Simulation summary

Formula & Space group & Case & Theory & Remark & Result \\
\hline
Sc2S3 (scandium(III) sulfide) & Pnma & - & DFT (PBEsol) & - & atomic volume 18 Å³ per atom \\
ordered Si0.3Ge0.7 & R3m & - & DFT (r2SCAN) & - & atomic volume 22 Å³ per atom \\
HfTiIr2Ag2Ga2 & P-4m2 & - & DFT (r2SCAN) & - & E_form -0.4 eV per atom \\
KNaPH & P3m1 & - & DFT (LDA) & - & CBM effective mass 0.24 m_0 \\
Ca2Rh3Ni & R-3m & +2% uniaxial strain along [1-100] & PET-OMat-S (machine-learned potential) & - & energy relative to the unstrained structure 3.033 meV/atom; longitudinal stress in uniaxial tension (+) or compression (−) 2.802 GPa \\
Cs3AuC4N4 & R3c & - & DFT (r2SCAN) & - & mass per unit volume 3.817 g/cm³; average nearest-neighbor distance 1.755 Å; lattice parameter a 10.43 Å; unit-cell parameter c 19.40 Å; avg. NN distance at the Cs site (8 neighbors) 3.370 Å \\
GaAlB2N4 & Amm2 & - & DFT (PBEsol) & - & E_form -0.9 eV per atom \\
PdAuAgIn & I-4m2 & -3.6% biaxial strain in the (100) plane, other dimensions held & HISS & - & calculated electronic band gap 0.0 eV \\
intermetallic Ag7Al & Fm-3m & - & PET-OMat-S (machine-learned potential) & - & frequency of the lowest Γ-point optical mode (negative values denote imaginary frequencies) 37.03 cm⁻¹ \\
aluminum rhodium fluoride AlRhF6 & R-3 & - & vdW-DF & - & B0 57 GPa \\
Lu2TeSeH2 & P-6m2 & - & HISS & - & calculated electronic band gap 2.5 eV \\
Y3IrCu2Al3 & P-62m & - & DFT (PBEsol) & - & single-crystal elastic constant C33 121.5 GPa; single-crystal elastic constant C44 53.39 GPa; Hill-averaged Poisson ratio 0.335; vL (polycrystal) 4.741 km s⁻¹; transverse elastic wave velocity in the polycrystal 2.360 km s⁻¹; Debye temperature (elastic) 296.5 K \\
ordered In0.625Al0.375P & R3m & - & HLE17 & - & CBM effective mass 0.14 m_0 \\
tantalum carbide TaC2 & P6/mmm & - & RPA@r2SCAN & doubtful: it includes the strain energy of another functional's geometry & E_form 1.4 eV per atom \\
TaNb & Cmme & - & r2SCAN+SOC & - & E_form 0.0 eV per atom \\
Heusler HfCu2Al & - & - & hybrid DFT (HSE06) & - & E_form -0.3 eV per atom \\